Formula & Space group & Case & Method & Remark & Result \\
\hline
Rb2PdBrCl2I & Amm2 & - & PET-MAD-S 1.6+D3(BJ) (machine-learned potential) & - & Hill shear modulus 8.74 GPa; Young's modulus E in the Hill approximation 21.55 GPa; highest zone-center phonon frequency of the computed cell 313.8 cm^-1; energy of mixing ΔE$_{mix}$ (reference states: Rb$_{2}$PdCl$_{3}$I and Rb$_{2}$PdBr$_{3}$I, both in space group Amm2) -4.702 meV per atom; polycrystalline Poisson's ratio ν (Hill average) 0.233; isotropic aggregate V$_{P}$ 2.555 km/s \\
InAlAs2 & Amm2 & Sn substituting for In (8-fold site), 1 in 12 & HSE03 & - & mean density of states in a window of roughly ±0.4 eV centred on E$_{F}$ 0.300 states/eV per atom \\
CrPt2Au & P4/mmm & Zn substituting for Pt, 1 in 16 & GGA-PBEsol & - & mean density of states in a window of roughly ±0.4 eV centred on E$_{F}$ 0.774 states/eV per atom; spin polarization near E$_{F}$ 80.11 %; net spin magnetic moment per cell 27.04 μ_B; maximum local spin moment 3.106 μ_B \\
Ga$_{7}$As$_{2}$Sb$_{5}$ & Cm & Sn atom occupying a Sb lattice site (SnSb) (site 5 of 5), 1 of 15 replaced & HSE & doubtful: it includes the strain energy of another functional's geometry & substitution energy E$_{sub}$ 1.02 eV \\
HfTi$_{2}$Se & Cmcm & - & HSE & - & computed E$_{g}$ 0.00 eV \\
SnGe$_{2}$Si$_{3}$N$_{8}$ & Imm2 & P atom occupying a N lattice site (PN) (next to 2 Ge and 2 Si), 1 of 16 replaced & evGW0@PBEsol & - & computed widest gap in the density of states around E$_{F}$ 1.654 eV; computed energy separation between the highest filled and lowest empty states 1.654 eV \\
CsSnGaF$_{6}$ & P1 & neutral F-site vacancy (VF) (site 2 of 6), 27-atom supercell, referenced to the pure elements & r²SCAN & doubtful: it includes the strain energy of another functional's geometry & energy of formation 5.36 eV \\
GaGe2Sb & I-42d & - & mBEEF & - & mean density of states in a window of roughly ±0.4 eV centred on E$_{F}$ 0.042 states/eV per atom \\